First-principles data

GGA-PBEsol gives BaCrS<sub>3</sub>(10-10) (space group P6<sub>3</sub>/mmc) (thickness t = 11.4 Å) a density of electronic states g(E) within roughly 0.2 eV on either side of the Fermi level of 0.675 states/eV per atom, a spin polarisation of the electronic states near the Fermi level of 67.82 % and a maximum atom-resolved spin moment of 1.745 μ_B.

r2SCAN+rVV10 predicts that a sheet of NiTa<sub>2</sub>S<sub>6</sub> (space group C2/m) (2-layer-thick film) has a density of electronic states g(E) within roughly 0.2 eV on either side of the Fermi level of 0.129 states/eV per atom.

HSE06 predicts that Zr<sub>4</sub>RuAlC<sub>2</sub>(11-20) (space group P-6m2) (thickness t = 6.5 Å) (remark: doubtful) has a density of electronic states g(E) within roughly 0.2 eV on either side of the Fermi level of 0.360 states/eV per atom.

LDA gives La<sub>5</sub>PSb<sub>4</sub> (space group I4/mmm) a density of electronic states g(E) within roughly 0.2 eV on either side of the Fermi level of 0.130 states/eV per atom.

HSE06 predicts that the (101) surface of Sc5ZrIn4 (space group P4/mmm) (9.7 Å film) has a density of electronic states g(E) within roughly 0.2 eV on either side of the Fermi level of 0.602 states/eV per atom.

GGA-PBEsol gives Mg<sub>2</sub>Y<sub>2</sub>Cu(100) (space group Ibam) (thickness t = 9.5 Å) a density of electronic states g(E) within roughly 0.2 eV on either side of the Fermi level of 1.167 states/eV per atom.

HSE06 gives Fe<sub>3</sub>B<sub>2</sub>(101) (space group P4/mbm) (thickness t = 3.8 Å) a density of electronic states g(E) within roughly 0.2 eV on either side of the Fermi level of 0.218 states/eV per atom, a spin polarisation of the electronic states near the Fermi level of 9.85 % and a maximum atom-resolved spin moment of 2.930 μ_B.

GGA-PBEsol predicts that BaAgGaGe<sub>2</sub>(100) (space group I-4m2) (thickness t = 6.9 Å) has a density of electronic states g(E) within roughly 0.2 eV on either side of the Fermi level of 0.426 states/eV per atom.

GGA-PBEsol gives MAX-phase Mo<sub>2</sub>GaC(10-10) (thickness t = 7.9 Å) a density of electronic states g(E) within roughly 0.2 eV on either side of the Fermi level of 0.821 states/eV per atom.

HSE06 gives CaLa2Ni4Ga2 (space group C2/m) a density of electronic states g(E) within roughly 0.2 eV on either side of the Fermi level of 0.483 states/eV per atom.

optPBE-vdW predicts that Ir3Ni (space group I4/mmm) has a density of electronic states g(E) within roughly 0.2 eV on either side of the Fermi level of 1.289 states/eV per atom and a mean Fermi speed of 3.596 10⁵ m/s.

HSE06 gives the (100) surface of Ti5Ge (space group Cmmm) (5.8 Å film) a density of electronic states g(E) within roughly 0.2 eV on either side of the Fermi level of 0.622 states/eV per atom.

HSEsol+SOC gives a sheet of tantalum diselenide (space group Cmce) (3-layer-thick film) a density of electronic states g(E) within roughly 0.2 eV on either side of the Fermi level of 0.507 states/eV per atom.

HSE06 predicts that Ta<sub>3</sub>Mo<sub>8</sub>(110) (space group C2/m) (thickness t = 8.3 Å) has a density of electronic states g(E) within roughly 0.2 eV on either side of the Fermi level of 0.550 states/eV per atom.

vdW-DF-cx predicts that Rh<sub>5</sub>Pt(110) (space group P4/mmm) (thickness t = 7.6 Å) has a density of electronic states g(E) within roughly 0.2 eV on either side of the Fermi level of 1.843 states/eV per atom.

GGA-PBEsol predicts that Pt<sub>3</sub>Pd<sub>2</sub> (space group I4/mmm) has a density of electronic states g(E) within roughly 0.2 eV on either side of the Fermi level of 1.863 states/eV per atom, a Hill shear modulus of 66.65 GPa, a VRH Young's modulus of 183.9 GPa, a c<sub>11</sub> of 368.5 GPa, a c<sub>12</sub> of 179.9 GPa and a c<sub>13</sub> of 222.4 GPa.

rMS-RPBEl predicts that SrAuAg (space group P-6m2) has a density of electronic states g(E) within roughly 0.2 eV on either side of the Fermi level of 0.323 states/eV per atom and a mean Fermi speed of 8.188 10⁵ m/s.

GGA-PBEsol gives CoPd<sub>4</sub>Ni<sub>3</sub> (space group P3m1) a density of electronic states g(E) within roughly 0.2 eV on either side of the Fermi level of 1.549 states/eV per atom, a spin polarisation of the electronic states near the Fermi level of -51.06 %, a Hill shear modulus of 73.13 GPa, a VRH Young's modulus of 196.7 GPa, a c<sub>11</sub> of 331.7 GPa and a c<sub>12</sub> of 171.7 GPa.

r2SCAN+SOC gives BaLaPd<sub>2</sub>Sb<sub>2</sub> (space group P-3m1) a density of electronic states g(E) within roughly 0.2 eV on either side of the Fermi level of 0.307 states/eV per atom.

HISS predicts that MgZr<sub>4</sub>Cu(101) (space group P4/mmm) (thickness t = 12.1 Å) has a density of electronic states g(E) within roughly 0.2 eV on either side of the Fermi level of 0.610 states/eV per atom.

BEEF-vdW predicts that Mg3La3PdIn2 (space group P-62m) has a density of electronic states g(E) within roughly 0.2 eV on either side of the Fermi level of 0.954 states/eV per atom.

HSE06 gives CoNiCu<sub>2</sub>(11-20) (space group R-3m) (thickness t = 6.2 Å) (remark: doubtful: the cells may be in different spin or electronic states, so their differences needn't come from the stated change) a density of electronic states g(E) within roughly 0.2 eV on either side of the Fermi level of 0.217 states/eV per atom, a spin polarisation of the electronic states near the Fermi level of 4.23 % and a maximum atom-resolved spin moment of 2.090 μ_B.

r²SCAN predicts that the (110) surface of Mn3Co5Ni2 (space group P4/mmm) (5.2 Å film) (remark: not the ground state) has a density of electronic states g(E) within roughly 0.2 eV on either side of the Fermi level of 0.620 states/eV per atom, a spin polarisation of the electronic states near the Fermi level of -52.65 % and a maximum atom-resolved spin moment of 4.058 μ_B.

GGA-PBEsol gives Au<sub>2</sub>Ag<sub>3</sub>Zn<sub>6</sub>(001) (space group C2/m) (thickness t = 10.0 Å) (remark: doubtful) a density of electronic states g(E) within roughly 0.2 eV on either side of the Fermi level of 0.305 states/eV per atom.

r²SCAN gives CaMgAu<sub>4</sub>In<sub>2</sub>(11-20) (space group R-3m) (thickness t = 7.1 Å) a density of electronic states g(E) within roughly 0.2 eV on either side of the Fermi level of 0.365 states/eV per atom.

HISS gives Pt<sub>7</sub>Ag<sub>6</sub>(10-11) (space group R-3m) (thickness t = 4.5 Å) a density of electronic states g(E) within roughly 0.2 eV on either side of the Fermi level of 0.412 states/eV per atom.

HSEsol predicts that the (100) surface of Pd3Sn (space group I4/mmm) (4.1 Å film) has a density of electronic states g(E) within roughly 0.2 eV on either side of the Fermi level of 0.335 states/eV per atom.

r2SCAN+SOC predicts that Sc<sub>2</sub>SbBi(100) (space group Pbcm) (thickness t = 8.3 Å) has a density of electronic states g(E) within roughly 0.2 eV on either side of the Fermi level of 0.215 states/eV per atom.

r²SCAN gives Cr<sub>4</sub>AlGeC<sub>2</sub> (space group P-6m2) a density of electronic states g(E) within roughly 0.2 eV on either side of the Fermi level of 0.833 states/eV per atom.

HSE06 predicts that TiIr<sub>4</sub>Al<sub>5</sub> (space group P4/mmm) has a density of electronic states g(E) within roughly 0.2 eV on either side of the Fermi level of 0.203 states/eV per atom.

optB88-vdW predicts that VPd<sub>2</sub>Au<sub>2</sub>(110) (space group I4/mmm) (thickness t = 5.9 Å) has a density of electronic states g(E) within roughly 0.2 eV on either side of the Fermi level of 0.917 states/eV per atom.

OFR2 gives tungsten dioxide(110) (space group Fm-3m) (thickness t = 6.9 Å) a density of electronic states g(E) within roughly 0.2 eV on either side of the Fermi level of 0.668 states/eV per atom.